- 4H-SiC, complex formed by B substituting for C and Cl substituting for C (B(C)–Cl(C)), 4H polytype, charge +1, spin 1/2, on the hexagonal site of C and the quasi-cubic site of C, about Cs symmetry, nucleus: Cl with 4 Si at 2.24 to 2.49 Å, part of the defect, 2.49 Å from the atom with the most spin: r2SCAN on HSE06 geometries (remark: the isotropic part lacks core polarization; in a test radical the isotropic part was over 25% off the all-electron value) isotropic hyperfine parameter A_iso of chlorine-35 48.0 MHz, axial part b of the chlorine-35 hyperfine interaction (where A∥ = a + 2b) 1.33 MHz
- monoclinic ZrO2, complex formed by Cl substituting for O and a F interstitial (Cl(O)–F(i)), charge +1, spin 1/2, on the O site with 3 Zr at a mean 2.09 Å, about C1 symmetry, nucleus: Cl with 1 O at 2.21 Å, 4 Zr at 2.47 to 2.92 Å and 1 F at 2.49 Å, part of the defect, 2.21 Å from the atom with the most spin: DD-PBE0 on HSE06 geometries (remark: this charge is never the stable one; the isotropic part lacks core polarization) isotropic hyperfine parameter A_iso of chlorine-35 85.8 MHz, axial part b of the chlorine-35 hyperfine interaction (where A∥ = a + 2b) 49.9 MHz
- β-Ga2O3 (C2/m), complex formed by Cl substituting for O and Mg substituting for Ga (Cl(O)–Mg(Ga)), charge +1, spin 1/2, on the O site with 3 Ga at a mean 1.91 Å and the Ga site with 6 O at a mean 2.00 Å, about C1 symmetry, nucleus: Cl with 2 Ga at 2.24 to 2.40 Å and 1 Mg at 2.40 Å, part of the defect, 3.14 Å from the atom with the most spin: PBEsol on HSE06 geometries (remark: the isotropic part lacks core polarization; in a test radical the isotropic part was over 25% off the all-electron value) isotropic hyperfine parameter A_iso of chlorine-35 -0.41 MHz, axial part b of the chlorine-35 hyperfine interaction (where A∥ = a + 2b) -0.48 MHz